DFT results

Task: estimate the HSE06 ΔSCF on r2SCAN+rVV10 geometries result for an N atom (in Cl5H5HfN3Si2; bonded to H, Si and Hf) of the adsorbed product of the step Hf-N-H* + Si2Cl6 → Hf-N-Si(SiCl3)Cl2* + HCl (earlier: HfCl4 binds at N-H and loses Cl as HCl, then NH3 replaces the grafted group's Cl with NH2, releasing HCl (three times); SiCl3 = trichlorosilyl) on β-Si3N4(0001) (6.0 NH2/nm², 6.0 NH/nm²) (adsorbed at a surface density of 0.67 × 10¹⁴ per cm²) (remark: its lab check passed, but had no case like this; the product may have lower forms).
Answer: EB(N 1s) (adsorbate-free surface E_vac = 0, calibrated to one experimental line) 400.19 eV and XPS chemical shift of N 1s from the substrate component -0.25 eV

Task: estimate the HSE06 ΔSCF on r2SCAN+rVV10 geometries result for an N atom (bonded to H and 2 Si; donating an H bond to O) of intact adsorbed SiMe3(NHSiMe3) on bare monoclinic HfO2(001) (coverage 0.95 per nm²) (remark: its lab check passed, but had no case like this; the surface is metastable, as it has a lower form; at best metastable, as a reacted form is lower; a bond of the surface opens).
Answer: EB(N 1s) (adsorbate-free surface E_vac = 0, calibrated to one experimental line) 402.87 eV